Computed values

| formula | space group | expt. | functional | result |
|---|---|---|---|---|
| GaPO4·H2O | #15 | - | r²SCAN | m_e* (DOS) 0.49 m0; 300 K effective density of conduction-band states N_C 8.7e+18 cm⁻³; energy distance from the lowest conduction band to the next 1.87 eV; hole mass 2.9 m0; hole density-of-states effective mass 2.7 m0; effective density of states in the valence band at 300 K 1.1e+20 cm⁻³ |
| KPaSb2 | #166 | - | r2SCAN+rVV10 | m_e* (DOS) 17 m0; 300 K effective density of conduction-band states N_C 1.7e+21 cm⁻³; energy distance from the lowest conduction band to the next 0.03 eV; hole mass 1.6 m0; hole density-of-states effective mass 7.9 m0; effective density of states in the valence band at 300 K 5.5e+20 cm⁻³ |
| Ba3Hf2Se7 | I4/mmm | - | r2SCAN+rVV10 | m_e* (DOS) 0.64 m0; 300 K effective density of conduction-band states N_C 1.3e+19 cm⁻³; energy distance from the lowest conduction band to the next 0.06 eV; hole mass 0.87 m0; hole density-of-states effective mass 1.6 m0; effective density of states in the valence band at 300 K 4.9e+19 cm⁻³ |
| YCo3O6 | C2/m | - | r2SCAN+U | m_e* (DOS) 3.6 m0; 300 K effective density of conduction-band states N_C 1.7e+20 cm⁻³; energy distance from the lowest conduction band to the next 0.11 eV; hole mass 2.9 m0; hole density-of-states effective mass 9.8 m0; effective density of states in the valence band at 300 K 7.7e+20 cm⁻³ |
| Na2Si2O5 | P21/c | - | r²SCAN | m_e* (DOS) 0.50 m0; 300 K effective density of conduction-band states N_C 8.9e+18 cm⁻³; energy distance from the lowest conduction band to the next 1.03 eV; hole mass 11 m0; hole density-of-states effective mass 21 m0; effective density of states in the valence band at 300 K 2.3e+21 cm⁻³ |
| C10H18O2 | #5 | - | r2SCAN+rVV10 | m_e* (DOS) 5.3 m0; 300 K effective density of conduction-band states N_C 3e+20 cm⁻³; energy distance from the lowest conduction band to the next 0.03 eV; hole mass 19 m0; hole density-of-states effective mass 16 m0; effective density of states in the valence band at 300 K 1.6e+21 cm⁻³ |
| C10H12N2O4S | #2 | - | r2SCAN+rVV10 | m_e* (DOS) 3.0 m0; 300 K effective density of conduction-band states N_C 1.3e+20 cm⁻³; energy distance from the lowest conduction band to the next 0.17 eV; hole mass 8.8 m0; hole density-of-states effective mass 9.0 m0; effective density of states in the valence band at 300 K 6.8e+20 cm⁻³ |
| C24H16Br4Cu2FeN8 | #2 | - | r2SCAN+rVV10 | m_e* (DOS) 6.1 m0; 300 K effective density of conduction-band states N_C 3.7e+20 cm⁻³; energy distance from the lowest conduction band to the next 0.00 eV; hole density-of-states effective mass 19 m0; effective density of states in the valence band at 300 K 2.2e+21 cm⁻³; energy separation ΔE to the next valence band 0.23 eV |
| ZnS | #186 | ZnS (phase not stated): hole mass = 0.57 m_e (weighted average) | r²SCAN | m_e* (DOS) 0.20 m0; 300 K effective density of conduction-band states N_C 2.3e+18 cm⁻³; energy distance from the lowest conduction band to the next 0.00 eV; hole mass 1.3 m0; hole density-of-states effective mass 2.1 m0; effective density of states in the valence band at 300 K 7.4e+19 cm⁻³ |
| Rb2ReOCl5 | I4mm | - | r2SCAN+rVV10 | m_e* (DOS) 7.8 m0; 300 K effective density of conduction-band states N_C 5.4e+20 cm⁻³; energy distance from the lowest conduction band to the next 0.00 eV; hole mass 2.5 m0; hole density-of-states effective mass 5.9 m0; effective density of states in the valence band at 300 K 3.6e+20 cm⁻³ |
| Sr4O(SeO3)Se2 | #6 | - | r²SCAN | m_e* (DOS) 0.60 m0; 300 K effective density of conduction-band states N_C 1.2e+19 cm⁻³; energy distance from the lowest conduction band to the next 0.56 eV; hole mass 1.0 m0; hole density-of-states effective mass 3.0 m0; effective density of states in the valence band at 300 K 1.3e+20 cm⁻³ |
| MnFe2Sb2(PO4)6 | #148 | - | r2SCAN+U | m_e* (DOS) 15 m0; 300 K effective density of conduction-band states N_C 1.4e+21 cm⁻³; gap to the next-higher conduction band in the same spin channel 0.00 eV; energy of the opposite-spin conduction band minimum above the CBM 1.30 eV; hole mass 6.5 m0; hole density-of-states effective mass 6.7 m0 |
| RbLiBeBr4 | #11 | - | r2SCAN+rVV10 | m_e* (DOS) 0.35 m0; 300 K effective density of conduction-band states N_C 5.1e+18 cm⁻³; energy distance from the lowest conduction band to the next 0.97 eV; hole mass 1.4 m0; hole density-of-states effective mass 4.0 m0; effective density of states in the valence band at 300 K 2e+20 cm⁻³ |
| Ti(IO3)4 | #2 | - | r²SCAN | m_e* (DOS) 1.0 m0; 300 K effective density of conduction-band states N_C 2.5e+19 cm⁻³; energy distance from the lowest conduction band to the next 0.19 eV; hole mass 2.5 m0; hole density-of-states effective mass 4.2 m0; effective density of states in the valence band at 300 K 2.1e+20 cm⁻³ |
| SrAg2SnSeS3 | #1 | - | r2SCAN+rVV10 | m_e* (DOS) 0.30 m0; 300 K effective density of conduction-band states N_C 4.1e+18 cm⁻³; energy distance from the lowest conduction band to the next 1.35 eV; hole mass 0.42 m0; hole density-of-states effective mass 0.46 m0; effective density of states in the valence band at 300 K 7.9e+18 cm⁻³ |
| Ac(HF)(BF4)2F | #11 | - | r²SCAN | m_e* (DOS) 0.61 m0; 300 K effective density of conduction-band states N_C 1.2e+19 cm⁻³; energy distance from the lowest conduction band to the next 0.97 eV; hole mass 7.2 m0; hole density-of-states effective mass 11 m0; effective density of states in the valence band at 300 K 8.7e+20 cm⁻³ |
| BaIr4Se8 | C2/m | - | r²SCAN | m_e* (DOS) 1.9 m0; 300 K effective density of conduction-band states N_C 6.4e+19 cm⁻³; energy distance from the lowest conduction band to the next 0.34 eV; hole mass 1.3 m0; hole density-of-states effective mass 2.5 m0; effective density of states in the valence band at 300 K 1e+20 cm⁻³ |
| Nb3SI4Cl3 | #156 | - | r2SCAN+rVV10 | m_e* (DOS) 6.4 m0; 300 K effective density of conduction-band states N_C 4.1e+20 cm⁻³; energy distance from the lowest conduction band to the next 0.70 eV; hole mass 7.4 m0; hole density-of-states effective mass 17 m0; effective density of states in the valence band at 300 K 1.7e+21 cm⁻³ |
| antiferrodistortive SrTiO3 | - | - | r²SCAN | m_e* (DOS) 2.3 m0; 300 K effective density of conduction-band states N_C 8.8e+19 cm⁻³; energy distance from the lowest conduction band to the next 0.00 eV; hole mass 1.8 m0; hole density-of-states effective mass 5.4 m0; effective density of states in the valence band at 300 K 3.1e+20 cm⁻³ |
| PdInF6 | #2 | - | r²SCAN | m_e* (DOS) 4.5 m0; 300 K effective density of conduction-band states N_C 2.4e+20 cm⁻³; gap to the next-higher conduction band in the same spin channel 0.51 eV; hole mass 13 m0; hole density-of-states effective mass 10 m0; effective density of states in the valence band at 300 K 8e+20 cm⁻³ |
| Sr4N2AtBr | #166 | - | r2SCAN+rVV10 | m_e* (DOS) 0.51 m0; 300 K effective density of conduction-band states N_C 9.2e+18 cm⁻³; energy distance from the lowest conduction band to the next 0.49 eV; hole mass 12 m0; hole density-of-states effective mass 24 m0; effective density of states in the valence band at 300 K 2.9e+21 cm⁻³ |
| LiHf2VF11 | #12 | - | r2SCAN+U | m_e* (DOS) 18 m0; 300 K effective density of conduction-band states N_C 1.9e+21 cm⁻³; gap to the next-higher conduction band in the same spin channel 0.01 eV; hole density-of-states effective mass 27 m0; effective density of states in the valence band at 300 K 3.6e+21 cm⁻³; energy separation to the next valence band of the same spin 0.00 eV |
| UO2(HSO4)2 | #14 | - | r²SCAN | m_e* (DOS) 34 m0; 300 K effective density of conduction-band states N_C 5e+21 cm⁻³; energy distance from the lowest conduction band to the next 0.00 eV; hole mass 21 m0; hole density-of-states effective mass 15 m0; effective density of states in the valence band at 300 K 1.5e+21 cm⁻³ |
| YAg2ScO4 | #164 | - | r²SCAN | m_e* (DOS) 0.72 m0; 300 K effective density of conduction-band states N_C 1.5e+19 cm⁻³; energy distance from the lowest conduction band to the next 1.12 eV; hole mass 2.1 m0; hole density-of-states effective mass 8.8 m0; effective density of states in the valence band at 300 K 6.6e+20 cm⁻³ |